DFT results

Q: What does r2SCAN+rVV10 give for Cu3Sn2O5 (copper tin oxide) in No. 14?
A: The net spin moment is 0.00 μB per atom.

Q: What does r2SCAN+rVV10 give for CaAgBi in Pnma?
A: The crystallographic density Dx is 7.56 g/cc, the formation energy ΔEcp relative to the most competing phases is 9 meV/atom, the E_coh is 3.28 eV/atom and the N(EF) is 0.00 per eV per atom.

Q: What does DFT (r2SCAN) give for Ag2MgSnS4 (silver magnesium tin sulfide) in No. 111?
A: The crystallographic density Dx is 4.24 g/cc, the formation energy ΔEcp relative to the most competing phases is 22 meV/atom and the E_coh is 3.47 eV/atom.

Q: What does hybrid DFT (HSE06) give for LiB3O2N2 in P-4m2?
A: The calculated E_gap is 6.54 eV.

Q: What does DFT (r2SCAN) give for Sc4Ni2In3Si in Amm2?
A: The net spin moment is 0.00 μB per atom.

Q: What does r2SCAN+rVV10 give for Zn2TiTe4 in P4/mmm?
A: The crystallographic density Dx is 6.27 g/cc, the formation energy ΔEcp relative to the most competing phases is 344 meV/atom, the E_coh is 2.93 eV/atom and the N(EF) is 0.48 per eV per atom.

Q: What does r2SCAN+U give for NiIn2SnO6 (nickel indium tin oxide) in No. 14?
A: The highest magnetic moment on any atom is 1.69 μ_B, the μ_0M_s is 0.00 T and the ferromagnetic stabilization energy relative to the lowest competing magnetic order is -2.2 meV per magnetic atom.

Q: What does DFT (r2SCAN) give for CuNiF7 (copper nickel fluoride) in No. 2 (element: Li)?
A: The mean binding energy of lithium atoms in the host's interstices is 6.62 eV, the average lithium insertion voltage is 6.62 V, the volume expansion upon Li insertion is 7.9 %, the lithium atoms accommodated per host formula unit is 0.5 and the ΔE vs. competing phases (Li-filled host) is 69 meV/atom.

Task: estimate the DFT (r2SCAN) result for ScV2Ge (scandium vanadium germanide) in No. 99.
Answer: highest magnetic moment on any atom 1.84 μ_B, μ_0M_s 0.15 T, absolute spin polarisation at the Fermi level 72 % and ferromagnetic stabilization energy relative to the lowest competing magnetic order -74 meV per magnetic atom

Task: estimate the r2SCAN+rVV10 result for TaAgSb2S6 in No. 4.
Answer: crystallographic density Dx 5.27 g/cc, formation energy ΔEcp relative to the most competing phases 68 meV/atom and E_coh 4.05 eV/atom

Task: estimate the hybrid DFT (HSE06) result for MgZnScAlSe5 in R3m.
Answer: calculated E_gap 0.96 eV

Task: estimate the DFT (r2SCAN) result for the (310) surface of Ti5CrIn2 in I4/mcm.
Answer: surface energy per unit area 1.80 J/m²

Task: estimate the HSE06 fit to orders, Monte Carlo result for NiB2O4 in No. 15 (transition: Néel).
Answer: Néel point from a fit to magnetic orders with the HSE06 hybrid functional 12 K

Task: estimate the DFT (r2SCAN) result for Ta4Si (tantalum silicide) in No. 63.
Answer: crystallographic density Dx 14.43 g/cc, formation energy ΔEcp relative to the most competing phases 115 meV/atom, E_coh 7.57 eV/atom and N(EF) 0.75 per eV per atom

Task: estimate the r2SCAN+rVV10 result for intermetallic YPtAuZn in No. 216.
Answer: crystallographic density Dx 12.33 g/cc, formation energy ΔEcp relative to the most competing phases 155 meV/atom, E_coh 4.73 eV/atom and N(EF) 0.43 per eV per atom

Q: What does DFT (PBEsol) give for Nb4Mn6ZnGa in P-3m1?
A: The shear modulus is 68 GPa and the Young's modulus of elasticity is 186 GPa.

Task: estimate the DFT (r2SCAN) result for Fe3Ni24Ge5 (iron nickel germanide) in No. 221.
Answer: crystallographic density Dx 9.16 g/cc, formation energy ΔEcp relative to the most competing phases 27 meV/atom, E_coh 4.71 eV/atom and N(EF) 0.65 per eV per atom

Task: estimate the DFT (r2SCAN) result for YMn4C4 (yttrium manganese carbide) in No. 87.
Answer: calculated E_gap 0.00 eV

Task: estimate the DFT (r2SCAN) result for BaIn2Sn2Sb2 (barium indium tin antimonide) in No. 166.
Answer: net spin moment 0.00 μB per atom

Task: estimate the r2SCAN+rVV10 result for Cu5AlO3S in P-3m1.
Answer: formation energy per atom -1.06 eV/atom

Task: estimate the r2SCAN+U result for Ni2InGaO5 in P-1.
Answer: formation energy per atom -1.67 eV/atom

Task: estimate the r2SCAN+rVV10 result for VSnAs2 (vanadium tin arsenide) in No. 12.
Answer: net spin moment 0.00 μB per atom

Task: estimate the r2SCAN+U+rVV10 result for MoNBr2 in No. 40.
Answer: formation energy per atom -0.34 eV/atom

Q: What does r2SCAN+rVV10 give for Si3O4N2H2 in No. 9?
A: The formation energy per atom is -2.03 eV/atom.